DFT-PBEsol run on Ti5NbN6 [C2/m], (100) surface, 6.4 Å film finished: mean distance to the closest neighbouring atom = 2.059 angstrom, extent of the slab's atomic coordinates along the surface normal = 4.469 angstrom, shortest interatomic contact = 1.990 angstrom
DFT-PBE run on orthorhombic NiFe [Cccm, no. 66], (0 0 1) slab, thickness t = 3.7 Å finished: mean distance to the closest neighbouring atom = 2.363 angstrom, extent of the slab's atomic coordinates along the surface normal = 2.359 angstrom, shortest interatomic contact = 2.308 angstrom
DFT-PBEsol run on monoclinic RuIr [C2/m, no. 12], (1 0 0) slab, thickness t = 13.2 Å finished: mean distance to the closest neighbouring atom = 2.634 angstrom, extent of the slab's atomic coordinates along the surface normal = 10.85 angstrom, shortest interatomic contact = 2.606 angstrom
DFT-PBEsol run on tetragonal ZrGa3 [I4/mmm, no. 139], (1 0 0) slab, thickness t = 9.7 Å finished: mean distance to the closest neighbouring atom = 2.729 angstrom, extent of the slab's atomic coordinates along the surface normal = 7.952 angstrom, shortest interatomic contact = 2.692 angstrom
rev-vdW-DF2 run on α-SnSe, nanosheet, 4 ML finished: mean distance to the closest neighbouring atom = 2.762 angstrom, thickness between the outermost atoms = 20.41 angstrom, average layer spacing d_avg = 5.828 angstrom
DFT-PBE run on tetragonal CoNi2Si6 [I4/mmm, no. 139], (1 0 0) slab, thickness t = 5.7 Å finished: mean distance to the closest neighbouring atom = 2.318 angstrom, extent of the slab's atomic coordinates along the surface normal = 3.933 angstrom, shortest interatomic contact = 2.279 angstrom
rev-vdW-DF2 run on orthorhombic ordered W0.5Mo0.5S2 [Pmma, no. 51], nanosheet, 2 ML finished: mean distance to the closest neighbouring atom = 2.410 angstrom, thickness between the outermost atoms = 9.343 angstrom, average layer spacing d_avg = 6.198 angstrom
DFT-PBEsol run on orthorhombic HfTaCrN3 [Imm2, no. 44], (0 1 0) slab, thickness t = 4.4 Å finished: mean distance to the closest neighbouring atom = 2.104 angstrom, extent of the slab's atomic coordinates along the surface normal = 2.840 angstrom, shortest interatomic contact = 2.062 angstrom
DFT-PBEsol run on orthorhombic ordered Ta0.5Nb0.5 [Cmmm, no. 65], (0 1 0) slab, thickness t = 9.3 Å finished: mean distance to the closest neighbouring atom = 2.754 angstrom, extent of the slab's atomic coordinates along the surface normal = 6.784 angstrom, shortest interatomic contact = 2.749 angstrom
DFT-PBE run on ordered Sb2Te1.75S1.25, nanosheet finished: mean distance to the closest neighbouring atom = 2.688 angstrom, thickness between the outermost atoms = 5.799 angstrom, lattice parameter a = 8.314 angstrom, lattice parameter b = 11.01 angstrom, mean Te–neighbor distance (3 nearest neighbors) = 3.042 angstrom, mean S–neighbor distance (3 nearest neighbors) = 2.742 angstrom
PBE+D3(BJ) run on trigonal ZrSeTe [P3m1, no. 156], nanosheet, 3 ML finished: mean distance to the closest neighbouring atom = 2.747 angstrom, thickness between the outermost atoms = 16.12 angstrom, average layer spacing d_avg = 6.347 angstrom
DFT-PBEsol run on CsBiF6, film, in (11-20) orientation,, thickness ~8 Å, Br replacing the outermost F atoms finished: mean distance to the closest neighbouring atom = 2.220 angstrom, thickness between the outermost atoms = 9.032 angstrom, first-neighbor distance from a substitutional site to the film's host atoms = 2.561 angstrom
r2SCAN+D3(BJ) run on monoclinic AlSe [C2/m, no. 12], nanosheet, 2 ML finished: mean distance to the closest neighbouring atom = 2.448 angstrom, thickness between the outermost atoms = 8.839 angstrom
PBE+D3(BJ) run on trigonal InPN2 [P3m1, no. 156], nanosheet, 3 ML finished: mean distance to the closest neighbouring atom = 1.811 angstrom, thickness between the outermost atoms = 18.24 angstrom, average layer spacing d_avg = 7.234 angstrom
DFT-PBEsol run on beta-NaFeO2-type ZnGeN2, (1 0 0) slab, thickness t = 10.9 Å finished: mean distance to the closest neighbouring atom = 1.860 angstrom, extent of the slab's atomic coordinates along the surface normal = 9.376 angstrom, shortest interatomic contact = 1.772 angstrom
rVV10 run on BAs [Fmm2], sheet, 4 layers finished: mean distance to the closest neighbouring atom = 1.968 angstrom
DFT-PBEsol run on Pt3Te2Se4, nanosheet finished: mean distance to the closest neighbouring atom = 2.535 angstrom, thickness between the outermost atoms = 2.784 angstrom, lattice parameter a = 3.786 angstrom, lattice parameter b = 19.66 angstrom, mean Te–neighbor distance (3 nearest neighbors) = 2.635 angstrom
DFT-PBEsol run on tetragonal HfO2 [P4_2/nmc, no. 137], (1 0 0) slab, thickness t = 8.9 Å (remark: doubtful) finished: mean distance to the closest neighbouring atom = 2.038 angstrom, shortest interatomic contact = 1.991 angstrom
DFT-PBE run on cubic Ba2AgSb [Fm-3m, no. 225], (1 1 0) slab, thickness t = 8.9 Å finished: mean distance to the closest neighbouring atom = 3.553 angstrom, extent of the slab's atomic coordinates along the surface normal = 5.782 angstrom, shortest interatomic contact = 3.534 angstrom
DFT-PBEsol run on monoclinic AgAl3 [C2/m, no. 12], (0 0 1) slab, thickness t = 4.8 Å finished: mean distance to the closest neighbouring atom = 2.618 angstrom, extent of the slab's atomic coordinates along the surface normal = 2.565 angstrom, shortest interatomic contact = 2.581 angstrom
DFT-PBE run on bcc Fe [Im-3m, no. 229], (0 0 1) slab, thickness t = 4.3 Å finished: mean distance to the closest neighbouring atom = 2.448 angstrom, extent of the slab's atomic coordinates along the surface normal = 2.812 angstrom, shortest interatomic contact = 2.448 angstrom
DFT-PBEsol run on CsCl-type MgRh, (1 1 0) slab, thickness t = 13.1 Å finished: mean distance to the closest neighbouring atom = 2.648 angstrom, extent of the slab's atomic coordinates along the surface normal = 11.21 angstrom, shortest interatomic contact = 2.600 angstrom
DFT-PBEsol run on rhombohedral ordered Cd0.2Hg0.2Zn0.6S [R3m, no. 160], (11-20) slab, thickness t = 3.9 Å finished: mean distance to the closest neighbouring atom = 2.282 angstrom, extent of the slab's atomic coordinates along the surface normal = 2.702 angstrom, shortest interatomic contact = 2.238 angstrom
rev-vdW-DF2 run on PdSeO3 [P21/m], sheet, 2 layers finished: mean distance to the closest neighbouring atom = 1.805 angstrom, thickness between the outermost atoms = 10.22 angstrom, average layer spacing d_avg = 6.149 angstrom
r2SCAN+D3(BJ) run on α-PtO2 [P-3m1], sheet, 2 layers finished: mean distance to the closest neighbouring atom = 2.034 angstrom, thickness between the outermost atoms = 6.022 angstrom, average layer spacing d_avg = 4.138 angstrom
DFT-PBEsol run on monoclinic Fe2GeS2Se [Pc, no. 7], (0 1 0) slab, thickness t = 5.6 Å (remark: doubtful) finished: mean distance to the closest neighbouring atom = 2.178 angstrom, extent of the slab's atomic coordinates along the surface normal = 4.764 angstrom, shortest interatomic contact = 2.101 angstrom
DFT-PBE run on wurtzite InSb [P63mc], (10-10) surface, 4.0 Å film finished: mean distance to the closest neighbouring atom = 2.851 angstrom, extent of the slab's atomic coordinates along the surface normal = 2.267 angstrom, shortest interatomic contact = 2.851 angstrom
DFT-r2SCAN run on orthorhombic Ga2AlAsSb2 [Imm2, no. 44], (1 0 0) slab, thickness t = 8.6 Å finished: mean distance to the closest neighbouring atom = 2.549 angstrom, extent of the slab's atomic coordinates along the surface normal = 7.027 angstrom, shortest interatomic contact = 2.427 angstrom
DFT-r2SCAN run on monoclinic ordered W0.25Mo0.75 [C2/m, no. 12], (1 0 0) slab, thickness t = 8.9 Å finished: mean distance to the closest neighbouring atom = 2.660 angstrom, extent of the slab's atomic coordinates along the surface normal = 6.586 angstrom, shortest interatomic contact = 2.640 angstrom
DFT (LDA) run on Ag3Sn [Pmmn], (100) surface, 7.1 Å film finished: mean distance to the closest neighbouring atom = 2.876 angstrom, extent of the slab's atomic coordinates along the surface normal = 4.998 angstrom, shortest interatomic contact = 2.814 angstrom
DFT-PBE run on tetragonal Co2Pd [I4/mmm, no. 139], (1 1 0) slab, thickness t = 7.5 Å finished: mean distance to the closest neighbouring atom = 2.424 angstrom, extent of the slab's atomic coordinates along the surface normal = 5.876 angstrom, shortest interatomic contact = 2.317 angstrom
DFT-PBE run on rhombohedral ordered Sc0.5In0.5N [R-3m, no. 166], (11-20) slab, thickness t = 9.9 Å finished: mean distance to the closest neighbouring atom = 2.171 angstrom, extent of the slab's atomic coordinates along the surface normal = 8.146 angstrom, shortest interatomic contact = 2.079 angstrom